DFT results

We ran optB88-vdW//rev-vdW-DF2 on the reaction CH3CH2OH* → CH3CHOH* + H* on Ru(0001) precovered with 11.8 F per nm² (1.02 nm² cell) (remark: not checked against measurements; includes a transfer of charge that depends on the cell, and is probably overstated) and found that its ΔE_rxn (species adsorbed separately) is 0.43 eV. When the reaction Y-O + NH3 → Y-NH2 + H-O of one molecule with one Y-O bond in vitreous Y2O3 (at one 2.19 Å bond picked for a low transition state, with the attacked Y bonded to 6 O, and the leaving O to 3 Y at angles of 113° and 124° to the bond) is calculated with r²SCAN on r²SCAN+rVV10 geometries (remark: the same calculation in r2SCAN+rVV10 missed its lab check on reaction energies; a learned potential made the glass; other bonds change too; the search is unsure in glasses with a metal; the attacked bond doesn't fully break; includes a lasting rearrangement of the glass), the ΔE_r with respect to the isolated gas molecule and the empty glass host (exothermic if < 0) is -0.13 eV. We ran rev-vdW-DF2 on the reaction SiClI3* → SiI3* + Cl* on Si-terminated Mo5Si3(110) (remark: not checked against measurements) and found that its ΔE_rxn (species adsorbed separately) is -0.33 eV. We ran r²SCAN+rVV10//rev-vdW-DF2 on the reaction cyclo[CH(Si)CHCHCHCH]* → (Cp)* + Si* on Ni/Si-terminated NiSi(010) (axes b < a < c) (remark: not checked against measurements) and found that its ΔE_rxn (species adsorbed separately) is -0.38 eV. We ran optB88-vdW//rev-vdW-DF2 on the reaction AlH(iPr-amd)* → Al(iPr-amd)* + H* on Al-terminated Ni2Al3(10-11) (iPr-amd: N,N'-diisopropylacetamidinate) (remark: this method puts whole depositions too far uphill) and found that its ΔE_rxn (species adsorbed separately) is 0.34 eV. We ran r²SCAN on r²SCAN+rVV10 geometries on the reaction Si-O + HCl → Si-Cl + H-O of one molecule with one Si-O bond in Si44O66 model of amorphous SiOₓ with x = 1.5 (at one 1.63 Å bond picked as typical, with the attacked Si bonded to 3 O and 1 Si, and the leaving O to 2 Si at an angle of 146° to the bond) (remark: the same calculation in r2SCAN+rVV10 missed its lab check on reaction energies; the glass is a bond-switching model; the attacked bond doesn't fully break) and found that its ΔE_r with respect to the isolated gas molecule and the empty glass host (exothermic if < 0) is 1.39 eV. We ran optB88-vdW//rev-vdW-DF2 on the reaction H2* + Cl* → HCl* + H* on Al/Cu-terminated θ-CuAl2(101) (remark: not checked against measurements) and found that its ΔE_rxn (species adsorbed separately) is 1.15 eV. When the reaction H* + H* → H2(g) (recombinative desorption) at two neighbouring top atoms (In-H and In-H) on H-covered InN(0001) (H on three top atoms in four, 1.30 nm² cell) is calculated with r²SCAN+rVV10 (remark: not checked against measurements; its electronic state is in doubt), the reaction energy to the adsorbed products, before desorption is 0.65 eV and the ΔE_des of the gaseous product is 0.14 eV. We ran optB88-vdW//rev-vdW-DF2 on the reaction Rh(CH2CHCH2)(CO)* → Rh(CH2CHCH2)* + CO* on Si-terminated MnP-type RhSi(011) (axes b < a < c) precovered with 6.3 Cl per nm² (1.58 nm² cell) (remark: this method puts whole depositions too far uphill) and found that its ΔE_rxn (species adsorbed separately) is -0.16 eV. When the etch step (*Si)(*SiH)2Si• + F2(g) → (*Si)(*SiH)2SiF + F(g) (the dangling bond taking F from F2) on (110)-oriented silicon in which every top surface atom carries one H atom (1.25 nm² cell) is calculated with HSE06-D3(BJ)//r²SCAN+rVV10 (remark: not checked against measurements; other bonds change too), the overall reaction energy (isolated reactants to isolated products) is -4.15 eV, the ΔE (separated reactants → adsorbed products) is -7.62 eV and the E_des of the gaseous product is 3.47 eV. When the reaction H2* → 2 H* on Al-terminated RuAl(100) precovered with 3.7 N(CH3)2 per nm² (1.07 nm² cell) is calculated with r²SCAN+rVV10//rev-vdW-DF2 (remark: not checked against measurements; the layer rearranges into a lower form than its reference; the layer has a lower arrangement that the search missed), the ΔE_rxn (species adsorbed separately) is -0.66 eV. We ran r²SCAN+rVV10//rev-vdW-DF2 on N2H4* → NH2NH* + H* on Rh(111) already carrying 9.9 × 10¹⁴ CO/cm² (1.01 nm² cell) (remark: not checked against measurements; the slab's lower magnetic state isn't used) and found that its ΔE_rxn (species adsorbed separately) is 0.29 eV. We ran rev-vdW-DF2 on r²SCAN+rVV10 geometries on the reaction Ta-O + H2S → Ta-SH + H-O of one molecule with one Ta-O bond in vitreous Ta2O5 (at one 2.02 Å bond picked as typical, with the attacked Ta bonded to 6 O, and the leaving O to 2 Ta at an angle of 167° to the bond) (remark: the same calculation in r2SCAN+rVV10 missed its lab check on reaction energies; a learned potential made the glass; other bonds change too; the search is unsure in glasses with a metal; the attacked bond doesn't fully break) and found that its ΔE_r with respect to the isolated gas molecule and the empty glass host (exothermic if < 0) is 0.99 eV. When the reaction O-Mg(C5H5)* + O3 → O-Mg(C5H5O3)* (oxidant's insertion; following O-H* + MgCp2 → O-Mg(C5H5)* + CpH; the grafted Mg is bonded to one O and two OH of the surface) on hydroxylated MgO(111) with 13.1 bridging OH per nm² (0.91 nm² cell) is calculated with HSE06-D3(BJ)//r²SCAN+rVV10 (remark: not checked against measurements), the product energy referenced to the separated reactants is -1.35 eV. When the reaction Hf(NH2)Cp2Cl* → HfCp2Cl* + NH2* on Hf/N-terminated HfN(100) is calculated with RPBE//rev-vdW-DF2 (remark: this method puts whole depositions too far uphill), the ΔE_rxn (species adsorbed separately) is 0.45 eV. When the reaction SiH3Cl* → SiH3* + Cl* on Si-terminated TaSi2(10-12) precovered with 6.5 I per nm² (1.53 nm² cell) is calculated with rev-vdW-DF2 (remark: not checked against measurements; the surface itself rearranges; an adsorbed state may be short-lived; the layer rearranges into a higher form than its reference, and a lower one may exist; the search may have missed a lower arrangement of the layer), the ΔE_rxn (species adsorbed separately) is 1.01 eV. When the reaction N-H* + N-Ta(NMe2)4* → (N)2Ta(NMe2)3* + HNMe2 (later ligand exchange; following N-H* + Ta(NMe2)5 → N-Ta(NMe2)4* + HNMe2; the grafted Ta is bonded to one NH of the surface) on β-Si3N4(0001) surface with 6.0 NH2/nm² and 6.0 NH/nm² (1.50 nm² cell) is calculated with RPBE//r²SCAN+rVV10 (remark: not checked against measurements; may be largely strain), the reaction energy to the separated products is 0.01 eV, the reaction energy to the adsorbed products, before desorption is 0.51 eV and the energy required to desorb the gaseous product is -0.50 eV. We ran optB88-vdW//rev-vdW-DF2 on the surface reaction WCl5(ads) + Si(CH3)3(ads) → WCl4(ads) + SiCl(CH3)3(ads) on W(110) (remark: this method puts whole depositions too far uphill) and found that its ΔE_rxn (species adsorbed separately) is 0.45 eV. We ran RPBE//rev-vdW-DF2 on the dissociation of adsorbed COOH into adsorbed COH and O on Ir(100) (remark: not checked against measurements) and found that its ΔE_rxn (species adsorbed separately) is 0.37 eV. When SiH3Cl* → SiH3* + Cl* on Si-terminated NbSi2(10-12) with 13.7 Si/nm² preadsorbed (1.53 nm² cell) is calculated with RPBE//rev-vdW-DF2 (remark: not checked against measurements; the surface itself rearranges; the layer has a lower arrangement that the search missed), the ΔE_rxn (species adsorbed separately) is -1.04 eV. When the surface reaction SiH3CH3_ad → SiH2CH3_ad + H_ad on Si-terminated NiSi2(111) in the presence of 9.5 coadsorbed Cl per nm² (1.15 nm² cell) is calculated with rev-vdW-DF2 (remark: not checked against measurements; the surface itself rearranges; the layer rearranges into a higher form than its reference, and a lower one may exist), the ΔE_rxn (species adsorbed separately) is 0.64 eV. When the ligand transfer F* + SiCl4 → Cl* + SiFCl3, which hands Cl to a top Zr atom (originally bonded to 6 F; already with 2 Cl in place of as many F) on β-phase ZrF4(100) (1.54 nm² cell) is calculated with r²SCAN+rVV10 (remark: not checked against measurements; other bonds change too), the overall reaction energy, separated reactants to separated products is -0.25 eV. We ran r²SCAN+rVV10//rev-vdW-DF2 on adsorbed CH2NH splitting into adsorbed CH2 and NH on the η2-CuAl(001) slab (Al/Cu-terminated, axes b < c < a) (remark: not checked against measurements) and found that its ΔE_rxn (species adsorbed separately) is 0.23 eV. We ran HSE06-D3(BJ)//r²SCAN+rVV10 on the reaction O-SiH3* + H2O → O-SiH2(OH)* + H2 (co-reactant's ligand exchange; following O-H* + SiH3(NiPr2) → O-SiH3* + HNiPr2; the grafted Si is bonded to two O of the surface) on hydroxylated monoclinic-phase HfO2(-111) at 2.3 terminal plus 2.3 bridging OH per nm² (1.31 nm² cell) (remark: not checked against measurements; a state may be no true minimum) and found that its energy of the adsorbed products relative to the separated reactants, prior to desorption is -1.70 eV and its energy required to desorb the gaseous product is 0.19 eV.